crystalline InGaZnO4 (R3m) containing 7.7×10²⁰ cm⁻³ of substitutional S on 1.56% of the O positions, crystal with Ga and Zn in separate layers, periodic array of neutral dopants, site beside 1 Ga and 3 Zn, at the undoped r2SCAN lattice, a competing form, moved to the site beside 1 Zn and 3 In, site symmetry 3m by r2SCAN meta-GGA (remark: not checked against measurements) -> energy relative to the preferred form with site symmetry 3m 0.23 eV, mean nearest-neighbor distance of S 2.381 Å, shortest nearest-neighbor distance of S 2.181 Å, longest nearest-neighbor distance of S 2.448 Å, displacement of S from the lattice site 0.22 Å
2H-MoS2 (P63/mmc) with Cl on 6.25% of the S sites (2.3×10²¹ cm⁻³), bulk layered crystal, periodic array of neutral dopants, at the undoped r2SCAN+rVV10 lattice, a competing form, site symmetry m by r²SCAN+rVV10 (remark: not checked against measurements) -> energy relative to the preferred form with site symmetry 3m 0.00 eV, mean nearest-neighbor distance of Cl 2.568 Å, shortest nearest-neighbor distance of Cl 2.484 Å, longest nearest-neighbor distance of Cl 2.736 Å, displacement of Cl from the lattice site 0.24 Å, magnetic moment per dopant 0.99 μB
O-doped SiGe (F-43m, 7.3×10²⁰ cm⁻³, 3.12% of Si sites substituted), ordered alloy, periodic array of neutral dopants, at the undoped r2SCAN lattice, lowest competing form, site symmetry mm2 by r2SCAN meta-GGA (remark: not checked against measurements) -> energy relative to the preferred form with site symmetry 3m 0.04 eV, mean nearest-neighbor distance of O 2.336 Å, shortest nearest-neighbor distance of O 1.911 Å, longest nearest-neighbor distance of O 2.761 Å, displacement of O from the lattice site 0.64 Å
4H-SiC:Pb (P63mc, [Pb] = 3.0×10²¹ cm⁻³, 6.25% of Si sites), periodic array of neutral dopants, site beside 4 C (hexagonal), at the undoped r2SCAN lattice, a competing form, moved to the site beside 4 C (quasi-cubic), site symmetry 3m by r2SCAN meta-GGA (remark: not checked against measurements) -> energy relative to the preferred form with site symmetry 3m 0.10 eV, mean nearest-neighbor distance of Pb 2.107 Å, shortest nearest-neighbor distance of Pb 2.101 Å, longest nearest-neighbor distance of Pb 2.126 Å, displacement of Pb from the lattice site 0.06 Å